GGA-PBEsol predicts that the band of the torsion of OH bonded to Si (one mode per cell) at the reacting site before the step O-HfCl3* + H2Se → O-HfCl2(SeH)* + HCl (earlier: HfCl4 binds at O-H and loses Cl as HCl) on α-cristobalite SiO2(101) slab bearing 4.9 single silanols (≡Si-OH) per square nanometer of surface (cell covering 1.6 square nanometres) (remark: not checked against measurements; rough, from few k-points) has a total in-plane IR intensity per cell (both components added) of 110 km/mol.
r²SCAN + Landauer transport gives a NiAl bicrystal (CsCl structure type) with Ni atoms replaced by Mo at its Σ9 (221)[1-10] symmetric tilt boundary (with 1.35 solute atoms per square nanometre) (remark: this method missed its lab check on pure metals' clean boundaries; a lower structure may exist; may not be converged) a solute-induced increase in specific grain boundary resistance of 0.14 fΩ m², an area-specific resistance of 1.25 fΩ m², an average probability of electron reflection of 57.0 % and an areal Landauer conductance of 0.4561 ×10¹⁵ S/m².
PBEsol ΔSCF on r²SCAN+rVV10 geometries predicts that a C atom (bonded to H and 2 C, and to Pt of the surface) of intact adsorbed acetylacetone (enol) on clean (111) surface of platinum (areal coverage of 0.94 per square nanometer) (remark: not checked against measurements) has a core-level C 1s binding-energy shift (relative to C bonded to H and 2 C in gaseous Hacac, after adding the adsorbate-free surface's work function) of -0.24 eV.
a mean-field microkinetic model on r²SCAN+rVV10//rev-vdW-DF2 (worse than guessing on published processes) predicts that thermal atomic layer deposition of Mo5Si3 from Mo(CO)6 followed by SiH3Cl on the Si-terminated Mo5Si3(110) surface (doses: 10 Pa for 2 s then 100 Pa for 10 s, with 5 s purges) (remark: this model missed its lab check; growth from the precursor alone may be false; the model has no sink for the precursor's carbon, so any that stays limits growth; some by-products' volatility is assumed; no growth of Mo5Si3, with solid MoC favoured; that may be false, as this functional puts deposition too far uphill) has a net growth per cycle (GPC) of Mo at 300 °C of 0.059 atoms/nm² and a net growth per cycle (GPC) of Si at 300 °C of 0.027 atoms/nm².
r²SCAN-D4//ωB97X-D3(BJ) gives an intermediate of the gas-phase ligand exchange Ir(acac)(cod) + SiH(CH3)3 → IrH(cod) + Si(CH3)3(OC(CH3)(CHC(CH3)(O))) (singlet, whose only reacting bonds are the old Ir-O and the new Ir-H; acac: acetylacetonate, cod: 1,5-cyclooctadiene) (remark: not checked against measurements) an enthalpy relative to the separated reactants at 298 K of -34.3 kJ mol⁻¹.
HSE06 (relaxed in HSE06) + transition-state theory with r²SCAN prefactors predicts that an O vacancy in amorphous In-Ga-Zn oxide (In:Ga:Zn = 2:3:1) (174-atom sample no. 8) (remark: a learned potential made the glass; not checked against measurements; corrected for the glass's own relaxation) has a log10 of the defect diffusion coefficient in cm²/s at 100 °C, with the Fermi level at the CBM and trapping at charge 0 of -16.3, a log10 of the defect diffusion coefficient in cm²/s at 200 °C, with the Fermi level at the CBM and trapping at charge 0 of -13.3, a log10 of the defect diffusion coefficient in cm²/s at 300 °C, with the Fermi level at the CBM and trapping at charge 0 of -11.3 and a log10 of the defect diffusion coefficient in cm²/s at 400 °C, with the Fermi level at the CBM and trapping at charge 0 of -10.0.
r²SCAN gives an O atom (bonded to 3 In and 1 Zn; 3.02 Å from the defect) at an O vacancy (charge +2; the missing O was bonded to 1 In and 2 Ga; nearest metals Ga at 1.9 Å, Ga at 2.1 Å, In at 2.1 Å, In at 3.3 Å and Ga at 3.5 Å) in amorphous In-Ga-Zn oxide (In:Ga:Zn = 3:2:1) (remark: such values missed their lab check; a learned potential made the glass; includes a lasting rearrangement of the glass) a C_Q (e²qQ/h) of ¹⁷O of 3.42 MHz and an asymmetry parameter η of the electric field gradient tensor of 0.23.
r²SCAN gives a Ga atom (bonded to 4 O; 3.55 Å from the defect) at interstitial H (charge -1; as a hydroxyl; nearest metals Zn at 2.4 Å, Zn at 2.4 Å, Zn at 2.4 Å, Ga at 2.6 Å and In at 2.7 Å) in In-Ga-Zn oxide (amorphous, 1:3:2 metal atomic ratio) (remark: not checked against measurements; a learned potential made the glass; metals trap two of the electrons, and in HSE06 such forms are almost never as stable as charge +1; includes a lasting rearrangement of the glass; without the cell's charged background, about 0.2 eV higher per unit of positive charge; with the core hole its sign may differ) a ΔEB(Ga 1s, initial state) with respect to the pristine-film Ga average of -0.27 eV and a Ga 1s binding energy shift in the initial-state approximation, relative to the same atom without the defect of -0.28 eV.
r²SCAN gives Cr replacing Al at a mixed edge–screw threading dislocation with an a+c Burgers vector in AlN (P6_3mc) (1/3⟨11-23⟩ dislocation on (1-100), line parallel to [0001], energetically preferred core among those found, defect–defect distance along the line 10.0 Å) (remark: this method missed its lab check in Si; may not be converged with the cell's size) a segregation energy to the dislocation with EF at VBM + 0.9 eV, sign chosen so that positive means attraction of 1.04 eV and a segregation energy to the dislocation with EF at VBM + 3.58 eV, sign chosen so that positive means attraction of 2.13 eV.
ωB97X-D3(BJ) predicts that gaseous Y(NMe2)2(OH)⁺ (doublet, cation of: bis(dimethylamido)(hydroxo)yttrium) has a highest Hirshfeld spin population ρ_spin on a single NMe₂ ligand of 0.95 and a Hirshfeld spin density on the hydroxide ligand of 0.00.
PBEsol + non-self-consistent spin-orbit coupling on rescaled r²SCAN geometries predicts that an isolated 1.43 nm thick (112) slab of Pt2Si (I4/mmm) (7 atomic layers thick, [1-10] transport direction, T = 300 K) (remark: not checked against measurements) has a ballistic conductance normalised to width of 6.68 G₀/nm, a conductance per unit cross-section in the ballistic limit of 0.364 ×10¹⁵ S/m², a per-area ballistic conductance ratio (G/A)/(G/A)_bulk of 0.707 and a σ/σ_bulk (same constant τ) of 0.386.
r²SCAN molecular dynamics gives a primary Al recoil in AlF3 (α-AlF3, 6 F neighbours, 176-atom supercell at 0 K, PKA direction [-0.73 1 -0.27 0.68], 43° from the closest bond direction, impact parameter 0.8 Å with the F atom 3.6 Å ahead) (remark: not checked against measurements; from the kinematics of one head-on collision with a free atom) an E_min of H ions to transfer Ed (any surviving defect) of 205 eV, an E_min of He ions to transfer Ed (any surviving defect) of 63.1 eV, an E_min of B ions to transfer Ed (any surviving defect) of 34.8 eV, an E_min of F ions to transfer Ed (any surviving defect) of 29.3 eV, an E_min of Ar ions to transfer Ed (any surviving defect) of 29.5 eV and an E_min of As ions to transfer Ed (any surviving defect) of 36.5 eV.
all-electron r²SCAN ΔSCF on r²SCAN+rVV10 geometries predicts that an I atom (bonded to Si; one of 2 alike) of gaseous diiodosilane (SiH2I2) (isolated molecule) has an I 3d5/2 XPS chemical shift referenced to the I atom bonded to H in the free HI molecule of -0.85 eV.
HSE predicts that aluminum vacancy near the Al2O3/Al0.25Ga0.75N(0001) interface (d = 0.8 Å from interface 1 into Al0.25Ga0.75N, (0001) Ga-face of Al0.25Ga0.75N abutting Al2O3, NN: 3 N + 1 O) (remark: one site in one model; this method missed its lab check) has an effective correlation energy U_eff at charge state -2 of 0.52 eV.
LAK on r²SCAN geometries gives an O atom (bonded to 4 In; 2.86 Å from the defect) at interstitial H (charge -1; as a hydroxyl; nearest metals Zn at 2.4 Å, In at 2.6 Å, In at 2.6 Å, In at 2.7 Å and In at 2.9 Å) in a-In-Zn-O (cation ratio In:Zn = 5:1) (remark: such values missed their lab check; a learned potential made the glass; metals trap two of the electrons, and in HSE06 such forms are almost never as stable as charge +1; includes a lasting rearrangement of the glass) a C_Q (e²qQ/h) of ¹⁷O of -2.30 MHz.
binary-encounter-Bethe (BEB) theory on G0W0 levels//ωB97X-D3(BJ) predicts that gaseous YS (name: yttrium monosulfide) (remark: not checked against measurements) has a peak electron-impact TICS of 11.9 Å² and an incident electron energy at maximum ionization cross section of 47 eV.
r²SCAN + one-dimensional multiphonon theory with HSE06 coupling predicts that Cr on La's site in hexagonal La2O3 (P-3m1) (net spin 0 μB at charge +3 and 1 μB at charge +2) (remark: the host also self-traps holes; such values missed their lab check badly, and real capture can be far faster) has a hole capture cross section by direct multiphonon emission at 300 K for the defect in charge state +2 of 1.7e-18 cm².
ωB97X-D3(BJ) predicts that an intermediate of the gas-phase ligand exchange MgCp2 + Al(CH3)3 → Mg(CH3)Cp + Al(CH3)2Cp (total spin 0, having both the existing and the new bonds) has a S − S(separated reactants) at 298 K and 1 bar of -175.8 J/(mol K), a Mg–C distance for the extra bond between the two reactants of 2.52 angstrom, a Mg–C Mayer BO (additional inter-reactant bond) of 0.28 and a Hirshfeld partial charge summed over the first reactant's atoms of 0.09 e.
HSE06 on r²SCAN geometries predicts that an O atom (bonded to 1 In and 2 Ga; 2.30 Å from the defect) at interstitial H (charge -1; as a hydroxyl; nearest metals Zn at 2.4 Å, Zn at 2.5 Å, Ga at 2.9 Å, Ga at 3.2 Å and In at 3.3 Å) in In-Ga-Zn oxide (amorphous, 3:1:2 metal atomic ratio) (remark: such values missed their lab check; a learned potential made the glass; it may ionize in a larger cell; metals trap two of the electrons, and in HSE06 such forms are almost never as stable as charge +1; includes a lasting rearrangement of the glass) has a C_Q (e²qQ/h) of ¹⁷O of 4.69 MHz.
HSE gives Ag substituting for Pd in freestanding pentagonal-structured monolayer PdS2 a favoured charge state q for EF in the middle of the gap of 0.00 e, a q_max (stable charge states) of 1 e and a most negative thermodynamically stable charge of -1 e.
GGA-PBEsol predicts that interphase-boundary diffusion of P along coincidence-matched Rh(111)/Al-terminated α-Al2O3(0001) (coincidence-site match of 3:1 surface cells, θ = 30°, Al2O3 strain -2.2%, -2.2%) (remark: the same calculation in r2SCAN missed its lab check; an idealized interface; the cell's two interfaces act on each other across the thin layer) has an activation energy Q for diffusion parallel to [-101], incl. any defect formation of 1.66 eV, an activation energy Q for diffusion parallel to [1-21], incl. any defect formation of 1.66 eV, a minimum activation energy over directions, referenced to bulk diffusion of -0.86 eV and an activation energy in the easiest direction minus the bulk value, plus the segregation energy of -1.73 eV.
optB86b-vdW on r²SCAN geometries gives La migration by the vacancy mechanism in Mo3Si (Pm-3n) (on Mo's site, paired with a vacancy of Mo) (remark: the same calculation in r2SCAN missed its lab check) an activation energy of diffusion at a fixed vacancy concentration of 1.75 eV.
r²SCAN ΔSCF on r²SCAN+rVV10 geometries predicts that a surface Hf atom (bonded to 5 O and N, and to F of the adsorbate; 1.1 Å below the adsorbate-free surface's top heavy atom; Hf-O 2.02 to 2.31 Å, Hf-N 2.23 Å, Hf-adsorbate F 2.01 Å) beside reacted ClF3 (split into ClF (with no bond to the surface) and 2 × F (on Hf)) on aminated m-HfO2(001) with 3.8 bridging NH2/nm² and 3.8 bridging OH/nm² (areal coverage of 0.95 per square nanometer) (remark: its lab check passed, but had no case like this; the surface is metastable, as it has a lower form; its calibration, in a metal, may not carry over; other products may be lower; less sure for a transition metal in a compound) has a BE(Hf 4f7/2) relative to E_vac of the surface prior to adsorption (single-line experimental calibration) of 20.68 eV.
DD-PBE0 on HSE06 geometries predicts that an aluminum–magnesium defect pair (Al_Ga–Mg_Ga) in beta-Ga2O3 (charge 0, spin 1/2, on the Ga site with 6 O at a mean 2.00 Å and the Ga site with 6 O at a mean 2.00 Å, about C1 symmetry, nucleus: Ga with 4 O at 1.81 to 1.93 Å, 1.93 Å from the atom with the most spin) (remark: the isotropic part lacks core polarization) has an A_iso(⁶⁹Ga) of -72.5 MHz and a ⁶⁹Ga anisotropic hyperfine parameter b (A∥ = a + 2b) of 2.13 MHz.
ωB97X-D3(BJ) predicts that the gas-phase insertion MoHCp(CO)3 + SiCl2 → Mo(SiHCl2)Cp(CO)3 has a reacting Mo-H bond length in reactant 1 of 1.70 angstrom, a Mo-H Mayer BO (reacting bond, reactant 1) of 0.72 and a Hirshfeld partial charge on the Mo atom of the first reactant of 0.30 e.
ωB97X-D3(BJ) predicts that the homogeneous gas-phase protolytic reaction between SiH2I2 and PH3 producing PH2SiH2I and HI has a r(H–I) for the bond formed in the second product of 1.61 angstrom and a MBO(H–I) for the new bond in the second product of 0.99.
r²SCAN-D4//ωB97X-D3(BJ) gives gaseous Co(OOH)(CO)3 a singlet–triplet gap (ES − ET) of 3.6 kJ mol⁻¹.
HISS gives an O vacancy with added 2 H near the interface of amorphous La2O3 on amorphous SiO2 (1.8 Å into the amorphous La2O3 from interface 1) (remark: one site in one model; the defect moves or rebonds away from this site; a lower structure may be missing; the passivant doesn't stay bonded at the defect; an unsure charge correction; its depth differs with its charge; not checked against measurements) a total energy gain from adding 2 free H atoms, with the Fermi level at the top of the valence band of amorphous La2O3 of 11.76 eV and a total binding energy with respect to 2 isolated H atoms (positive = stable), Fermi level at the middle of the a-La2O3 band gap of 6.41 eV.
r²SCAN predicts that a Ga atom (bonded to 4 O; 3.88 Å from the defect) at an O vacancy holding one H (charge +1; as H on metal; the missing O was bonded to 2 Ga and 1 Zn; nearest metals Ga at 1.7 Å, Zn at 2.0 Å, Ga at 2.5 Å, Ga at 2.8 Å and Ga at 3.2 Å) in a-Ga-Zn-O (cation ratio Ga:Zn = 5:1) (remark: such values missed their lab check; a learned potential made the glass) has a ⁷¹Ga NMR quadrupolar coupling parameter C_Q of -21.6 MHz and an asymmetry parameter η of the electric field gradient tensor of 0.42.
HSE gives oxygen vacancy with incorporated nitrogen near the interface between amorphous ZrO2 and the amorphous Al2O3 beneath it (z = 0.1 Å into amorphous Al2O3, with z = 0 at interface 1) (remark: one site in one model; a metastable level; this method missed its lab check) a (+2/+1) charge transition level above the VBM of amorphous ZrO2 of 1.95 eV and a (+1/0) charge transition level above the VBM of amorphous ZrO2 of 1.93 eV.
r²SCAN-D4//ωB97X-D3(BJ) predicts that the gas-phase insertion SiH2I2 + SiHCl → SiH2ClSiHI2 has an enthalpy change of the reaction at 298 K of -211.8 kJ mol⁻¹.
RPBE//rev-vdW-DF2 predicts that CH2CHCH adsorbed on Si-terminated NiSi2(111) precovered with 7.8 O per nm² (1.15 nm² cell) (remark: the same calculation in rev-vdW-DF2 missed its lab check on clean surfaces; the surface itself rearranges; the layer rearranges into a lower form than its reference; the layer has a lower arrangement that the search missed; the search may have missed a lower arrangement of the layer; may include a further rebuilding of the surface) has a formation energy referenced to gas-phase CH4 and H2 of 4.95 eV and an adsorption energy difference from the bare surface (positive if weaker) of 1.39 eV.